compound	space group	case	method	remark	result
a shorted capacitor of tetragonal (P42/nmc) HfO2 (100) between Ru(0001) electrodes	-	8 cation planes thick, clamped to the polar phase's lattice, pseudocubic indices, fourfold axis in the plane along the polar phase's long axis, hcp Ru strained to fit the film, abrupt single-domain model	PBEsol on r2SCAN+rVV10 geometries	not checked against measurements; the electrode is strained by up to 6.4%; the film's middle turned polar	magnitude of the out-of-plane electric field in the film 2.2 MV/cm
bulk SiGe (F-43m) in which 1.56% of the silicon sites are occupied by magnesium (impurity density 3.7×10²⁰ cm⁻³)	-	chemically ordered alloy, periodic neutral impurities, r2SCAN lattice of the undoped host, spin-orbit coupling neglected	LAK on r2SCAN geometries	not checked against measurements; its carriers are neither clearly free nor bound	magnetic moment per impurity atom 1.67 Bohr magnetons; magnetic moment of the magnesium atom 0.05 Bohr magnetons; magnetic moment μNN on the neighbors of Mg 0.43 Bohr magnetons
isolated neutral Ta–Hg atom pair	-	lowest electronic state located, positive if the negative end points away from Hg	scalar-relativistic r2SCAN	-	dipole moment μ at an interatomic distance of 1.6 Å -2.85 D; dipole moment μ at an interatomic distance of 1.8 Å -1.89 D; dipole moment μ at an interatomic distance of 2 Å -1.11 D; dipole moment μ at an interatomic distance of 2.2 Å -0.57 D; dipole moment μ at an interatomic distance of 2.4 Å -0.21 D; dipole moment μ at an interatomic distance of 2.6 Å 0.02 D
sapphire (alumina)	-	Zr_Al–F_O pair, charge -1, spin 1/2, about C1 symmetry, nucleus: O with 3 Al at 1.81 to 1.98 Å and 1 Zr at 2.15 Å, 2.15 Å from the atom with the most spin	r2SCAN on HSE06 geometries	in a test radical the isotropic part was over 25% off the all-electron value	isotropic hyperfine interaction with the oxygen-17 nucleus -14.0 MHz; electron–nuclear dipolar coupling constant T for ¹⁷O (A∥ = A_iso + 2T) -5.81 MHz
aqueous InF2(H2O)-OIn(OH)2(H2O) + HF2⁻ reaction (In–O cleavage, In2O3 cluster model)	-	3 extra explicit H2O, [etchant] = 1 M, incoming ligand coordinates to the metal first	ωB97M-V/SMD//B3LYP-D4	this method missed its lab check; the metal has fewer neighbors than in many solids, so may react far more easily than its film; the metal may hold too few waters; ωB97M-V's barriers on metals are below measured ones; forms with a further bridge, which can be much lower, were left out	gas-phase electronic term ΔE‡_gas of the Gibbs energy of activation at 25 °C 25.1 kJ mol⁻¹; continuum solvation component of the Gibbs free energy barrier at 25 °C 31.3 kJ mol⁻¹; zero-point component ΔE_ZPE of the Gibbs activation energy at 25 °C -8.5 kJ mol⁻¹; thermal enthalpy contribution to the Gibbs free energy of activation at 25 °C 1.7 kJ mol⁻¹; contribution of the entropy of activation to ΔG‡ at 25 °C (−TΔS‡) -4.6 kJ mol⁻¹
gas-phase dissociative ionization e⁻ + In(NH2)(NHtBu)2 → In(NHtBu)2⁺ + NH2 + 2 e⁻	-	-	B2GP-PLYP-D3(BJ)//ωB97X-D3(BJ)	not checked against measurements	thermochemical threshold at 0 K 8.91 eV
RhCl3 adsorbed on the C2H5-precovered (4.9 nm⁻²), Al/Rh-terminated RhAl(110) surface	-	1.01 nm² surface supercell	RPBE//rev-vdW-DF2	the same calculation in rev-vdW-DF2 missed its lab check on clean surfaces	binding energy to the surface (negative if bound) -0.99 eV
amorphous In-Ga-Zn oxide (In:Ga:Zn = 3:1:1)	-	In atom (bonded to 6 O; 2.49 Å from the defect) at an O vacancy (charge +2; the missing O was bonded to 2 In and 1 Ga; nearest metals Ga at 1.8 Å, In at 2.0 Å, In at 2.5 Å, In at 3.4 Å and Zn at 3.5 Å)	HSE06 on r2SCAN geometries	such values missed their lab check, which had only other elements; a learned potential made the glass; includes a lasting rearrangement of the glass	C_Q(¹¹⁵In) 182 MHz
antipolar orthorhombic (Pbca) ZrO2 with Nd on 6.25% of the cation sites and compensating vacancies on 1.56% of the O sites	-	clamped to the polar phase's (111) plane at +2% biaxial strain, in its own lowest orientation, one quasi-random Zr30Nd2O63 cell	DFT-r2SCAN	not checked against measurements	ΔE relative to the polar Pca2_1 film -0.7 meV per formula unit
TaN (tantalum nitride)	Fm-3m, #225	free-standing (110) slab, 1.87 nm thick,, number of atomic layers: 12, T: 300 K, transport axis: [1-10]	RPBE on rescaled r2SCAN geometries	not checked against measurements	Sharvin conductance per width GSh/W at a Fermi-level offset of -0.2 eV 12.9 G₀/nm; Sharvin conductance per width GSh/W at a Fermi-level offset of -0.1 eV 13.4 G₀/nm; Sharvin conductance per width GSh/W at a Fermi-level offset of +0.1 eV 13.2 G₀/nm; Sharvin conductance per width GSh/W at a Fermi-level offset of +0.2 eV 14.3 G₀/nm
zinc-blende GaAs	F-43m	C on As's site next to a vacancy of As, net spin 1 μB at charge +1 and 0 μB at charge 0	HISS	one charge is never the lowest (negative U); this method missed its lab check	ε(+/0) − Ev 0.38 eV; donor ionization energy (+/0) 1.34 eV
Al (aluminum)	Fm-3m, #225	randomly distributed substitutional Rh on Al sites, 12.0 for every 100 atomic sites of the perfect crystal	DFT-PBEsol	-	atomic RMSD from ideal lattice sites 0.13 angstrom; maximum principal strain relative to the perfect crystal at equal volume, in any cell, ±2 percentage points 0.5 %
2×1-reconstructed (100) face of silicon with each row consisting of identically oriented OH–Si–Si–H dimers	-	band of the symmetric Mo-O stretch of O bonded to Mo and Si (mixed with the Si-O stretch of O bonded to Mo and Si; one mode per cell) at the reacting site after the step O-H* + O-MoO2Cl* → (O)2MoO2* + HCl (earlier: MoO2Cl2 binds at O-H and loses Cl as HCl), 1.2 nm² supercell	rev-vdW-DF2	the product may have lower forms	band position (harmonic approximation) 580 1/cm
amorphous In-Zn-O with In:Zn = 2:1	-	In atom (bonded to 5 O; 2.85 Å from the defect) at interstitial H (charge -1; as H on metal; nearest metals In at 2.0 Å, In at 2.1 Å, In at 2.8 Å, In at 3.0 Å and Zn at 3.0 Å)	DFT-r2SCAN	not checked against measurements; a learned potential made the glass; usually not the lowest form at this charge; includes a lasting rearrangement of the glass; without the cell's charged background, about 0.2 eV higher per unit of positive charge; with the core hole its sign may differ	In 1s binding energy shift without final-state effects, relative to the In average in the defect-free film 0.14 eV; change in the atom's initial-state In 1s binding energy on introducing the defect 0.04 eV
beta-gallium oxide	-	V_Ga–Zr_Ga pair, on Ga bonded to 4 O at 1.84 Å on average and Ga bonded to 4 O at 1.84 Å on average, magnetization 1 μB per cell at charge -1 and 0 μB per cell at charge -2, not the lowest-energy form at charge -1	DD-r2SCAN	it has rearranged away from the named sites; one charge is never the lowest (negative U); such values missed their lab check	emission linewidth at 0 K for electron capture by the -1 charge state 0.60 eV
zinc-blende gallium phosphide	-	O_P–O_P pair, charge +2, atom: Ga with 2 O at 1.98 Å and 2 P at 2.43 Å, 2.0 Å from the defect	HSE06 ΔSCF on r2SCAN geometries	such values missed their lab check, which had only other elements; one k-point can split like atoms by about 0.3 eV	Ga 2p binding energy shift with respect to the pristine bulk 1.35 eV
ZB ZnS(110) at a coverage of 1 H2S per top-layer Zn (2/3 as H2S*, 1/3 as SH* + H*)	-	band of the S-H stretch of SH bonded to Hf and Zn (2 modes per cell) at the reacting site after the step S-H* + HfCl4 → S-HfCl3* + HCl, 1.2 nm² supercell	DFT-PBEsol	not checked against measurements; the product may have lower forms; rough, from few k-points	absolute IR intensity A per cell (E ∥ surface, both directions summed) 5.1 km/mol
gas-phase dissociative ionization e⁻ + PdCpH → PdCp⁺ + H + 2 e⁻	-	-	B2GP-PLYP-D3(BJ)//ωB97X-D3(BJ)	not checked against measurements	thermochemical threshold at 0 K 9.31 eV
4H-SiC(0001) with each outermost Si capped by one OH	-	C atom (bonded to 3 H and Al; one of 3 alike) of intact adsorbed AlMe3, θ = 1.02 nm⁻²	r2SCAN ΔSCF on r2SCAN+rVV10 geometries	its lab check passed, but had no case like this; an idealized termination	EB(C 1s) (adsorbate-free surface E_vac = 0, calibrated to one experimental line) 287.59 eV; ΔEB(C 1s) relative to the substrate line -0.06 eV; C 1s BE shift from the substrate line (initial-state part only) -1.79 eV; relaxation contribution to the C 1s chemical shift with respect to the substrate peak 1.73 eV
clean C54-TiSi2(001)	-	C atom (bonded to N and 3 C; C-N 1.49 Å, C-C 1.53 to 1.54 Å) of intact adsorbed W(NtBu)2(NMe2)2, θ = 0.64 nm⁻²	RPBE ΔSCF on r2SCAN+rVV10 geometries	its lab check passed, but had no case like this; the thin slab distorts; the surface is metastable, as it has a lower form; partly dissociated, with a bond stretched by over 18%; a bond of the surface opens	binding energy of the C 1s photoemission line (zero at the Fermi level, calibrated using one measured line) 285.61 eV
interstitial H in amorphous In-Ga-Sn-O with an In:Ga:Sn atomic ratio of 4:1:1	-	-	DFT-HSE06	a learned potential made the glass; the activation energy is too high, to judge by measurements on In-Ga-Zn oxides	standard deviation across samples of the long-range diffusion barrier starting from the lowest-energy site, charge +1 0.13 eV
gaseous MoF5(NCO)	-	name: pentafluoro(isocyanato)molybdenum	binary-encounter-Bethe (BEB) theory on G0W0 levels//ωB97X-D3(BJ)	not checked against measurements	total ionization cross section at an incident electron energy of 200 eV 12.9 Å²; total ionization cross section at an incident electron energy of 500 eV 8.48 Å²; total ionization cross section at an incident electron energy of 1000 eV 5.38 Å²
α-gallium nitride	-	Li_i–Li_Ga pair, charge -1, atom: Li with 5 N at 1.90 to 2.38 Å, 1 Li at 1.92 Å and 4 Ga at 2.32 to 2.54 Å, part of the defect	r2SCAN ΔSCF	such values missed their lab check, which had only other elements	Li 1s core-level binding energy shift relative to substitutional Li on the Ga site in charge state -2 2.67 eV; initial-state Li 1s binding-energy shift with respect to the Li_Ga defect with charge -2 3.00 eV; Li 1s XPS shift due to final-state effects (referenced to lithium substituting for gallium in the -2 charge state) -0.33 eV
(0001)-oriented wurtzite Al0.67Sc0.33N between shorted (110)-oriented molybdenum electrodes	-	8 cation planes thick, ordered alloy with zigzag chains of the rarer cation, bcc Mo strained to fit the film, abrupt single-domain model, polarized from bottom to top, with one N vacancy in the layer of cation plane 3 from the bottom, one per 83 Å², neutral cell	r2SCAN+rVV10	not checked against measurements	vacancy formation energy E_f (N2 reference at 0 K, no correction) 4.70 eV; number of electrons accepted from the defect by the atoms of the bottom electrode itself, from Bader charge analysis 0.28; defect-induced Bader electron gain of the top electrode's own atoms 0.02